Calculated properties

With r²SCAN+rVV10, we obtain for SnKSb (#186) a formation energy from the elements of -0.43 eV atom⁻¹. Calculations on CsBeVO4 (P-3m1) with r²SCAN+rVV10 yield a formation energy from the elements of -2.71 eV atom⁻¹. With PBE, we obtain for WLiNaO₄ (#63) a formation energy from the elements of -2.20 eV atom⁻¹. With r2SCAN, we obtain for L10 PdNi a formation energy from the elements of 0.04 eV atom⁻¹. With PBE, we obtain for NaKSiF₆ (#216) a formation energy from the elements of -3.10 eV atom⁻¹. Calculations on MoNaRb₂F₆ (#225) with PBE yield a formation energy from the elements of -2.64 eV atom⁻¹. With r2SCAN, we obtain for LaZrSiH (P4/nmm) a formation energy from the elements of -0.73 eV atom⁻¹. Calculations on InNa₃F₆ (#225) with HSE06 yield a formation energy from the elements of -2.68 eV atom⁻¹.